DFT results

G0W0 with the Bethe-Salpeter equation (from r2SCAN) predicts that Mg3TeO6 (magnesium orthotellurate) in R3, rhombohedral has an energy of the lowest direct exciton by G0W0 and the Bethe-Salpeter equation of 5.51 eV and a calculated binding energy of the exciton that the optical gap counts of 0.95 eV.

G0W0 with the Bethe-Salpeter equation (from r2SCAN) predicts that AcSBr in P21/c has an energy of the lowest direct exciton by G0W0 and the Bethe-Salpeter equation of 4.46 eV and a calculated binding energy of the exciton that the optical gap counts of 0.63 eV.

G0W0 with the Bethe-Salpeter equation (from r2SCAN) gives Tm2TiO5 in Pnma (remark: 4f levels left out) an energy of the lowest direct exciton by G0W0 and the Bethe-Salpeter equation of 4.95 eV and a calculated binding energy of the exciton that the optical gap counts of 1.02 eV.

G0W0 with the Bethe-Salpeter equation (from r2SCAN) predicts that MgPtO3 in R-3, rhombohedral has an energy of the lowest direct exciton by G0W0 and the Bethe-Salpeter equation of 3.02 eV and a calculated binding energy of the exciton that the optical gap counts of 1.13 eV.

G0W0 with the Bethe-Salpeter equation (from r2SCAN) predicts that LiSmS2 in R-3m, rhombohedral has an energy of the lowest direct exciton by G0W0 and the Bethe-Salpeter equation of 3.99 eV.

G0W0 with the Bethe-Salpeter equation (from r2SCAN) predicts that titanium(IV) oxide-II in Pbcn, orthorhombic has an energy of the lowest direct exciton by G0W0 and the Bethe-Salpeter equation of 3.84 eV and a calculated binding energy of the exciton that the optical gap counts of 0.46 eV.

G0W0 with the Bethe-Salpeter equation (from r2SCAN) predicts that Ca5Si2N6 in C2/c, monoclinic has an energy of the lowest direct exciton by G0W0 and the Bethe-Salpeter equation of 3.61 eV and a calculated binding energy of the exciton that the optical gap counts of 0.36 eV.

G0W0 with the Bethe-Salpeter equation (from r2SCAN) predicts that ferroelectric orthorhombic hafnium(IV) oxide has an energy of the lowest direct exciton by G0W0 and the Bethe-Salpeter equation of 6.08 eV and a calculated binding energy of the exciton that the optical gap counts of 0.71 eV.

G0W0 with the Wannier-Mott model (from r2SCAN) gives hexagonal chromium disilicide (remark: with the binding by the Wannier-Mott model) an energy of the lowest direct exciton by G0W0 and the Bethe-Salpeter equation of 0.73 eV.

G0W0 with the Bethe-Salpeter equation (from r2SCAN) gives 2H-BaNiO3 in P63/mmc an energy of the lowest direct exciton by G0W0 and the Bethe-Salpeter equation of 1.75 eV and a calculated binding energy of the exciton that the optical gap counts of 1.24 eV.

G0W0 with the Wannier-Mott model (from r2SCAN) gives defect chalcopyrite zinc gallium telluride (remark: with the binding by the Wannier-Mott model) an energy of the lowest direct exciton by G0W0 and the Bethe-Salpeter equation of 2.20 eV.

G0W0 with the Bethe-Salpeter equation (from r2SCAN) gives Ca2Ge3O8 in C2/m an energy of the lowest direct exciton by G0W0 and the Bethe-Salpeter equation of 5.76 eV and a calculated binding energy of the exciton that the optical gap counts of 0.47 eV.

G0W0 with the Bethe-Salpeter equation (from r2SCAN) gives Ba3Si6O12N2 in P-3, trigonal an energy of the lowest direct exciton by G0W0 and the Bethe-Salpeter equation of 7.10 eV and a calculated binding energy of the exciton that the optical gap counts of 0.73 eV.

G0W0 with the Bethe-Salpeter equation (from r2SCAN) gives Lu2O2(O2) in C2/m, monoclinic an energy of the lowest direct exciton by G0W0 and the Bethe-Salpeter equation of 4.99 eV and a calculated binding energy of the exciton that the optical gap counts of 1.54 eV.

G0W0 with the Bethe-Salpeter equation (from r2SCAN) predicts that Sr2SeS in R-3m, rhombohedral (remark: with another exciton's binding energy) has an energy of the lowest direct exciton by G0W0 and the Bethe-Salpeter equation of 4.37 eV.

G0W0 with the Bethe-Salpeter equation (from r2SCAN) predicts that ScSbO3 in Pmmn, orthorhombic has an energy of the lowest direct exciton by G0W0 and the Bethe-Salpeter equation of 3.62 eV and a calculated binding energy of the exciton that the optical gap counts of 0.51 eV.

G0W0 with the Bethe-Salpeter equation (from r2SCAN) predicts that Sc2In4O9 in P-3c1, trigonal has an energy of the lowest direct exciton by G0W0 and the Bethe-Salpeter equation of 4.26 eV and a calculated binding energy of the exciton that the optical gap counts of 0.23 eV.

G0W0 with the Bethe-Salpeter equation (from r2SCAN) gives Mg8Cd3SnS12 in P1, triclinic an energy of the lowest direct exciton by G0W0 and the Bethe-Salpeter equation of 2.59 eV and a calculated binding energy of the exciton that the optical gap counts of 0.60 eV.

G0W0 with the Bethe-Salpeter equation (from r2SCAN) gives zinc-blende aluminium nitride an energy of the lowest direct exciton by G0W0 and the Bethe-Salpeter equation of 6.08 eV and a calculated binding energy of the exciton that the optical gap counts of 0.22 eV.

G0W0 with the Wannier-Mott model (from r2SCAN) predicts that rhombohedral tetraaluminium tricarbide (remark: with the binding by the Wannier-Mott model) has an energy of the lowest direct exciton by G0W0 and the Bethe-Salpeter equation of 3.06 eV.

G0W0 with the Bethe-Salpeter equation (from r2SCAN) predicts that Sn3F8 in P21/c has an energy of the lowest direct exciton by G0W0 and the Bethe-Salpeter equation of 5.47 eV and a calculated binding energy of the exciton that the optical gap counts of 0.91 eV.

G0W0 with the Bethe-Salpeter equation (from r2SCAN) gives Y4Al4O11 in P1, triclinic an energy of the lowest direct exciton by G0W0 and the Bethe-Salpeter equation of 3.34 eV and a calculated binding energy of the exciton that the optical gap counts of 0.42 eV.

G0W0 with the Bethe-Salpeter equation (from r2SCAN) gives Rb2LaIO6 in R-3m, rhombohedral an energy of the lowest direct exciton by G0W0 and the Bethe-Salpeter equation of 3.96 eV.

G0W0 with the Bethe-Salpeter equation (from r2SCAN) predicts that AlNbO4 (aluminum orthoniobate) in Pbcn, orthorhombic has an energy of the lowest direct exciton by G0W0 and the Bethe-Salpeter equation of 4.17 eV and a calculated binding energy of the exciton that the optical gap counts of 0.55 eV.

G0W0 with the Bethe-Salpeter equation (from r2SCAN) gives MgCdO2 in R-3m, rhombohedral an energy of the lowest direct exciton by G0W0 and the Bethe-Salpeter equation of 3.70 eV and a calculated binding energy of the exciton that the optical gap counts of 0.25 eV.

G0W0 with the Bethe-Salpeter equation (from r2SCAN) gives K3Ta(O2)4 (potassium tetraperoxotantalate(V)) in I-42m, tetragonal an energy of the lowest direct exciton by G0W0 and the Bethe-Salpeter equation of 4.46 eV and a calculated binding energy of the exciton that the optical gap counts of 2.65 eV.

G0W0 with the Bethe-Salpeter equation (from r2SCAN) predicts that Cs2SCl6 in Fm-3m has an energy of the lowest direct exciton by G0W0 and the Bethe-Salpeter equation of 3.46 eV and a calculated binding energy of the exciton that the optical gap counts of 0.73 eV.

G0W0 with the Wannier-Mott model (from r2SCAN) gives As4Se4 in P21/c (remark: with the binding by the Wannier-Mott model) an energy of the lowest direct exciton by G0W0 and the Bethe-Salpeter equation of 1.98 eV.